Task: estimate the revPBE0 result for neutral Li in an interstitial position in LaY₃O₆ (lanthanum yttrium oxide) (R3, rhombohedral) (simulation box of 30 atoms).
Answer: calculated maximum gap around the Fermi energy 4.328 eV, calculated energy gap between occupied and unoccupied states 2.103 eV, cell spin magnetic moment 1 Bohr magnetons and highest spin magnetic moment among all atomic sites 0.084 Bohr magnetons

Task: estimate the PBEsol result for CdSr₃CaO₅ (cadmium strontium calcium oxide) (Cm, monoclinic).
Answer: volume per atom 15.4 A^3/atom

Task: estimate the TM result for the La-Bi compound LaBi₃ (I4/mmm, tetragonal) (remark: doubtful: it includes the strain energy of another functional's geometry).
Answer: E_f -0.62 eV per atom

Q: What does vdW-DF3-opt2 give for an isolated sheet of AgP₂F₁₂ (P1̄, triclinic) (thickness 1 layer)?
A: The electron work function is 9.69 eV.

Q: What does HISS give for titanium aluminide(101̄1) surface (R3̄m, rhombohedral) (film thickness 10.0 Å)?
A: The DOS near E_F (about ±0.2 eV) is 0.557 states/eV per atom.

Task: estimate the r²SCAN result for the (110) surface of Sc4ZrRh (C2/m) (9.4 Å film).
Answer: E_surf 1.59 J/m2

Task: estimate the r²SCAN result for a (110) slab of Sr-Sc-Zn compound SrSc₄Zn₅ (P4/mmm, tetragonal) (film thickness 4.8 Å).
Answer: DOS near E_F (about ±0.2 eV) 1.113 states/eV per atom

Task: estimate the N12 result for ordered Hf₀.₅Ti₀.₅ZrCoSi₂ (C222, orthorhombic).
Answer: DOS near E_F (about ±0.4 eV) 0.865 states/eV per atom, near-E_F spin polarization 9.77 %, highest spin magnetic moment among all atomic sites 0.642 Bohr magnetons and mixing enthalpy with respect to I4̄m2 HfZrCoSi₂ and I4̄m2 TiZrCoSi₂ 4.053 meV atom⁻¹

Task: estimate the LAK result for the Mg-Sc-Cd compound Mg₂ScCd (I4/mmm, tetragonal) (remark: doubtful: it includes the strain energy of another functional's geometry).
Answer: E_f -0.10 eV per atom

Task: estimate the HSE06 result for magnesium zirconate (Pnma, orthorhombic).
Answer: electron band mass 1.07 m₀

Task: estimate the r²SCAN result for an Ag dopant on a Cu site (site 3 of 3) in Cu₂C₃S₃ (P1̄, triclinic) (1/8 substitution).
Answer: substitution energy 0.26 eV

Task: estimate the SevenNet-0 (machine-learned potential) result for a neutral Al vacancy (site 2 of 6) in Al6P2As3Sb (Pmm2) (24-atom cell, from the pure elements).
Answer: defect formation enthalpy ΔH_f 3.16 eV